clean m-ZrO$_2$($\bar{1}$11), surface O atom (bonded to 2 Zr, and to Si of the adsorbate; 0.1 Å above the adsorbate-free surface's top heavy atom) beside reacted SiMe3F (split into C3H9Si (on O) and F (on Zr)), 0.75 nm⁻² coverage
functional: r2SCAN+rVV10
remark: other products may be lower
minimum O–Zr bond length: 2.16 angstrom
longest O–Zr bond length: 2.20 angstrom
interatomic distance of the O-Si bond (substrate to adsorbate): 1.66 angstrom